When AlInN2 in P3m1 is calculated with HSE06@PBE, the calculated E_g^dir is 2.155 eV. Experiment gives Al0.5In0.5N (alloy, wurtzite, P63mc) an optical gap of 2.56 eV (film, sputtered on sapphire, degenerate n-type 10^20-10^21 cm-3, Burstein-Moss shifted).